DFT results

Compound	Symmetry	Functional	Result
Ba5As4	Cmce	r2SCAN+rVV10	electron density-of-states effective mass 7.3 mₑ; effective density of states for electrons at T = 300 K 4.9e+20 cm^-3; energy separation between the two lowest conduction bands 0.00 eV; hole effective mass m_h* 0.77 mₑ; density of states effective mass of holes 0.92 mₑ; valence-band effective DOS at 300 K 2.2e+19 cm^-3
Li5NpO6	C2/m	DFT-r2SCAN	electron density-of-states effective mass 46 mₑ; effective density of states for electrons at T = 300 K 7.8e+21 cm^-3; energy separation between the two lowest conduction bands 0.76 eV; hole effective mass m_h* 2.0 mₑ; density of states effective mass of holes 4.1 mₑ; valence-band effective DOS at 300 K 2.1e+20 cm^-3
Cs2GaP3O10	P21/c	DFT-r2SCAN	electron density-of-states effective mass 0.50 mₑ; effective density of states for electrons at T = 300 K 8.9e+18 cm^-3; energy separation between the two lowest conduction bands 1.10 eV; hole effective mass m_h* 14 mₑ; density of states effective mass of holes 8.2 mₑ; valence-band effective DOS at 300 K 5.9e+20 cm^-3
KTl2CeCl6	P21/c, monoclinic	r2SCAN+U	electron density-of-states effective mass 34 mₑ; effective density of states for electrons at T = 300 K 4.9e+21 cm^-3; CB1–CB2 separation within the CBM spin channel 0.00 eV; energy of the opposite-spin conduction band minimum above the CBM 0.82 eV; density of states effective mass of holes 22 mₑ; valence-band effective DOS at 300 K 2.7e+21 cm^-3
Mg3CdTe4	P-43m, cubic	r2SCAN+rVV10	electron density-of-states effective mass 0.19 mₑ; effective density of states for electrons at T = 300 K 2.1e+18 cm^-3; energy separation between the two lowest conduction bands 0.62 eV; hole effective mass m_h* 0.86 mₑ; density of states effective mass of holes 3.0 mₑ; valence-band effective DOS at 300 K 1.3e+20 cm^-3
langbeinite-type Rb2Cd2Be3F12	-	DFT-r2SCAN	electron density-of-states effective mass 0.65 mₑ; effective density of states for electrons at T = 300 K 1.3e+19 cm^-3; energy separation between the two lowest conduction bands 0.91 eV; hole effective mass m_h* 20 mₑ; density of states effective mass of holes 19 mₑ; valence-band effective DOS at 300 K 2.1e+21 cm^-3
MnTl2SiPo4	I-42m, tetragonal	r2SCAN+rVV10	electron density-of-states effective mass 0.44 mₑ; effective density of states for electrons at T = 300 K 7.3e+18 cm^-3; CB1–CB2 separation within the CBM spin channel 0.71 eV; hole effective mass m_h* 0.80 mₑ; density of states effective mass of holes 1.1 mₑ; valence-band effective DOS at 300 K 2.8e+19 cm^-3
KZrPS5	C2/m	r2SCAN+rVV10	electron density-of-states effective mass 2.6 mₑ; effective density of states for electrons at T = 300 K 1.1e+20 cm^-3; energy separation between the two lowest conduction bands 0.42 eV; hole effective mass m_h* 3.5 mₑ; density of states effective mass of holes 5.2 mₑ; valence-band effective DOS at 300 K 3e+20 cm^-3
FrRb2TaTe4	I-42m	r2SCAN+rVV10	electron density-of-states effective mass 1.0 mₑ; effective density of states for electrons at T = 300 K 2.5e+19 cm^-3; energy separation between the two lowest conduction bands 0.00 eV; hole effective mass m_h* 1.1 mₑ; density of states effective mass of holes 0.97 mₑ; valence-band effective DOS at 300 K 2.4e+19 cm^-3
K2PtCl3F	Amm2, orthorhombic	r2SCAN+rVV10	electron density-of-states effective mass 1.3 mₑ; effective density of states for electrons at T = 300 K 3.8e+19 cm^-3; energy separation between the two lowest conduction bands 3.08 eV; hole effective mass m_h* 1.6 mₑ; density of states effective mass of holes 7.9 mₑ; valence-band effective DOS at 300 K 5.5e+20 cm^-3
AgSnF5	C2/c, monoclinic	DFT-r2SCAN	electron density-of-states effective mass 0.53 mₑ; effective density of states for electrons at T = 300 K 9.7e+18 cm^-3; energy separation between the two lowest conduction bands 2.71 eV; hole effective mass m_h* 14 mₑ; density of states effective mass of holes 15 mₑ; valence-band effective DOS at 300 K 1.5e+21 cm^-3
Cs3(SeO4)2	C2, monoclinic	DFT-r2SCAN	electron density-of-states effective mass 19 mₑ; effective density of states for electrons at T = 300 K 2.1e+21 cm^-3; CB1–CB2 separation within the CBM spin channel 3.68 eV; energy of the opposite-spin conduction band minimum above the CBM 3.62 eV; hole effective mass m_h* 20 mₑ; density of states effective mass of holes 10 mₑ